According to r2SCAN meta-GGA, KTi3Mo10S26 (space group P6_3/m) has a formation energy per atom of -1.07 eV atom⁻¹.

According to r2SCAN meta-GGA, Ni2GaSi3 (space group Pn-3m) has a formation energy per atom of -0.37 eV atom⁻¹.

At the r2SCAN meta-GGA level, PrPt4B (space group P6/mmm) shows a formation energy per atom of -0.85 eV atom⁻¹.

At the r2SCAN meta-GGA level, KTi2As2O (space group P4/mmm) shows a formation energy per atom of -1.54 eV atom⁻¹.

According to r2SCAN meta-GGA, Ca3In2N3 (space group I4/mmm) has a formation energy per atom of -0.65 eV atom⁻¹.

At the r2SCAN meta-GGA level, K2ZnZrS4 (space group Cm) shows a formation energy per atom of -1.52 eV atom⁻¹.

According to r2SCAN meta-GGA, Sc2InGa2 (space group P4/mbm) has a formation energy per atom of -0.64 eV atom⁻¹.

At the r2SCAN meta-GGA level, NaTaN2 (space group Fd-3m) shows a formation energy per atom of -1.05 eV atom⁻¹.

According to vdW-DF3-opt2, KCu2Sb (space group C2/m) has a formation energy per atom of -0.11 eV atom⁻¹.

According to r2SCAN meta-GGA, TaW3 (space group Cmcm) has a formation energy per atom of -0.09 eV atom⁻¹.

At the r2SCAN meta-GGA level, PbGd2ZrO7 (space group Imma) shows a formation energy per atom of -3.01 eV atom⁻¹.

According to r2SCAN meta-GGA, CsSc3Os2Sn (space group I4/mmm) has a formation energy per atom of -0.39 eV atom⁻¹.

At the r2SCAN meta-GGA level, Nb6GeTe (space group Pm-3) shows a formation energy per atom of -0.32 eV atom⁻¹.

According to r2SCAN meta-GGA, Na4PtHf4N6 (space group P2/m) has a formation energy per atom of -1.29 eV atom⁻¹.

According to r2SCAN meta-GGA, Ca6AlSi2 (space group Pnma) has a formation energy per atom of -0.40 eV atom⁻¹.

According to HSE06 hybrid DFT, Mg4HgS5 (space group R3m) has a formation energy per atom of -1.30 eV atom⁻¹.

According to HSE06 hybrid DFT, Na3Ca3NbO7 (space group R3) has a formation energy per atom of -2.56 eV atom⁻¹.

At the HSE06 hybrid DFT level, Sr3Cu2Mo4O16 (space group P-1) shows a formation energy per atom of -2.19 eV atom⁻¹.

At the r2SCAN meta-GGA level, Ti2Cd3Al (space group Cmcm) shows a formation energy per atom of -0.05 eV atom⁻¹.

At the r2SCAN meta-GGA level, Hf2Ni12P7 (space group P-6) shows a formation energy per atom of -0.74 eV atom⁻¹.

At the r2SCAN meta-GGA level, Y6MoO12 (space group R-3) shows a formation energy per atom of -3.56 eV atom⁻¹.

At the r2SCAN meta-GGA level, SrHgO2 (space group R-3m) shows a formation energy per atom of -1.85 eV atom⁻¹.

At the r2SCAN meta-GGA level, HfPd2Zn (space group I4/mmm) shows a formation energy per atom of -0.70 eV atom⁻¹.

At the r2SCAN meta-GGA level, Li2MgPd2 (space group R-3m) shows a formation energy per atom of -0.45 eV atom⁻¹.

At the r2SCAN+rVV10 level, MgScInS4 (space group P-4m2) shows a formation energy per atom of -1.56 eV atom⁻¹.

According to HSE06 hybrid DFT, La2TaO5(OH) (space group P2_1) has a formation energy per atom of -3.03 eV atom⁻¹.

According to r2SCAN+rVV10, Al8O7Cl8 (space group P-1) has a formation energy per atom of -2.50 eV atom⁻¹.

At the r2SCAN meta-GGA level, MgBe2N2 (space group P-3m1) shows a formation energy per atom of -1.21 eV atom⁻¹.

At the r2SCAN meta-GGA level, Hf2Zn2N (space group P-1) shows a formation energy per atom of -0.79 eV atom⁻¹.

At the r2SCAN meta-GGA level, Sc3Pb2N2 (space group P-3m1) shows a formation energy per atom of -1.31 eV atom⁻¹.

According to HSE06 hybrid DFT, LiGaO2 (space group I4_1/amd) has a formation energy per atom of -2.03 eV atom⁻¹.

According to r2SCAN meta-GGA, PtAg2F (space group R-3m) has a formation energy per atom of -0.61 eV atom⁻¹.